Computed values

Formula	Space group	Theory	Result
Pd3InSn2	Cmcm	r²SCAN	D(E_F) with spin-orbit interaction 0.44 per eV per atom
TaRhIrZn	I-4m2	r²SCAN	D(E_F) with spin-orbit interaction 0.27 per eV per atom; cohesive energy with SOC 5.82 eV per atom
BiPd2O4	I41/a	r²SCAN	D(E_F) with spin-orbit interaction 0.49 per eV per atom
Sr3RhBi	C2/m	r2SCAN+rVV10	D(E_F) with spin-orbit interaction 0.27 per eV per atom
Bi3Sb2Te2	C2/m	r2SCAN+rVV10	D(E_F) with spin-orbit interaction 0.42 per eV per atom
Pt3Ga2As	Cmcm	r²SCAN	D(E_F) with spin-orbit interaction 0.40 per eV per atom
BaAu4Zn6	P-6m2	r²SCAN	D(E_F) with spin-orbit interaction 0.43 per eV per atom
Sr2Cu4GeSb3	P-4m2	r²SCAN	D(E_F) with spin-orbit interaction 0.28 per eV per atom
Ca3Mg2Au4	C2/m	r²SCAN	D(E_F) with spin-orbit interaction 0.45 per eV per atom
Tl3PbU3Se8	R-3m	r2SCAN+rVV10	D(E_F) with spin-orbit interaction 0.31 per eV per atom
NaY3Te4	Cmmm	r2SCAN+rVV10	D(E_F) with spin-orbit interaction 0.38 per eV per atom
LaEu2Pt3Pb3	Amm2	r²SCAN	D(E_F) with spin-orbit interaction 1.05 per eV per atom